DFT results

RPBE predicts that the (100) surface plane of YNi5Si3 (Pnma) has a RPBE adsorption energy of NH2 of -1.34 eV.